First-principles data

At the ωB97X-D3(BJ) level, gaseous PH2F⁺ (doublet, cation of: fluorophosphine) shows a P–H distance (center to ligand) of 1.409 Å, a P–F distance of 1.523 Å, an angle subtended at P by F and H of 108 degrees and a H–P–H angle of 114 degrees.
At the rev-vdW-DF2 level, C in place of one Ni atom in the top plane of the ferromagnetic Ni(111) surface (C relaxes off the site) (remark: this method missed its lab check on pure metals) shows a substitution energy E_sub with μ_C = E(CH4) − 2 E(H2) in the gas phase and μ_Ni from FM bulk Ni of 2.40 eV and an E_seg (vs. equivalent site 4.0 Å deep, negative when this site is preferred) of -0.72 eV.
According to ωB97X-D3(BJ), the transition state for the gas-phase addition reaction WOF4 + N2H4 → W(NH2NH)(OH)F4 (on the singlet potential energy surface) has an imaginary frequency ν‡ (absolute value) of 1586 cm^-1 and a sum of Hirshfeld charges on the atoms of the first reactant of -0.37 e.
At the a mean-field microkinetic model on rev-vdW-DF2 (worse than guessing on published processes) level, thermal ALD of TiSi2 on Si-terminated C54 TiSi2(111) using Ti(N(CH3)2)4 followed by SiH2Cl2 (doses: 10 Pa for 2 s then 100 Pa for 10 s, with 5 s purges) (remark: this model missed its lab check; growth from the precursor alone may be false; the model has no sink for the precursor's carbon, so any that stays limits growth; saturation is unsure, as dense layers rebuild the surface; no growth of TiSi2, with solid SiC favoured; that may be false, as this functional puts deposition too far uphill) shows a net GPC (Si, 100 °C) of 0.00 atoms/nm², a net GPC (Ti, 100 °C) of 0.00 atoms/nm², a net GPC (Si, 200 °C) of 0.00 atoms/nm² and a net GPC (Ti, 200 °C) of 0.00 atoms/nm².